Calculated properties

| compound | case | functional | remark | result |
|---|---|---|---|---|
| adsorbate-free Si(001)-(2×1) strained biaxially by −1.5% in the surface plane | reaction Si2H6(g) → SiH3* + SiH3* (dissociative adsorption; the two halves go to facing atoms of two dimer rows) at whichever two nearby dimer atoms give the lowest path (bare Si and bare Si), 2.29 nm² cell | transition-state theory on HSE06-D3(BJ)//r²SCAN+rVV10 | r2SCAN+rVV10 missed its lab check on barriers; a state with two lone dangling bonds may have a lower, spin-polarized form | log10 of the surface reaction rate constant in s⁻¹, starting from the adsorbed state, at 800 °C 10.2; log10 of the surface reaction rate constant in s⁻¹, starting from the adsorbed state, at 1000 °C 10.6 |
| α-cristobalite SiO2(101) with 4.9 single silanols per nm² | etch step (*O)3SiF + HF(g) + MeOH(g) → (*O)2SiF2 + *OH + CH3OH(g) (HF breaking the Si-O back bond, with MeOH as the proton's relay), 1.63 nm² cell | transition-state theory on RPBE//r²SCAN+rVV10 | r2SCAN+rVV10 missed its lab check on barriers; the products lie above the transition state | log10 k (k in s⁻¹, reaction from the adsorbed state, 25 °C) -22.5; log10 k (k in s⁻¹, reaction from the adsorbed state, 250 °C) -7.8; log10 k (k in s⁻¹, reaction from the adsorbed state, 600 °C) 0.1 |
| H-covered Si(001)-2×1 | reaction Si3H8(g) + H* → Si2H5* + SiH4(g) (exchange with a surface group; the molecule's Si atom gives one of its own H atoms to the leaving group, and takes the surface's) at a surface Ge atom next to Ge, 2.36 nm² cell | transition-state theory on ωB97M-V//r²SCAN+rVV10 with a CCSD(T) cluster correction | not checked against measurements | log10 of the surface reaction rate constant in s⁻¹, starting from the adsorbed state, at 800 °C 3.4; log10 of the surface reaction rate constant in s⁻¹, starting from the adsorbed state, at 1000 °C 4.8 |
| beta-Si3N4 (0001) surface, 6.0 NH2/nm² + 6.0 NH/nm² | reaction N-HfCl3* + NH3 + NH3 → N-HfCl2(NH2)* + NH3·HCl (co-reactant's ligand exchange; following N-H* + HfCl4 → N-HfCl3* + HCl; the grafted Hf is bonded to one N and three NH2 of the surface), 1.50 nm² cell | transition-state theory on ωB97M-V//r²SCAN+rVV10 | r2SCAN+rVV10 missed its lab check on barriers; the products lie above the transition state | log10 of the surface reaction rate constant in s⁻¹, starting from the adsorbed state, at 100 °C 1.5; log10 of the surface reaction rate constant in s⁻¹, starting from the adsorbed state, at 200 °C 3.4; log10 of the surface reaction rate constant in s⁻¹, starting from the adsorbed state, at 300 °C 4.6; log10 of the surface reaction rate constant in s⁻¹, starting from the adsorbed state, at 400 °C 5.4 |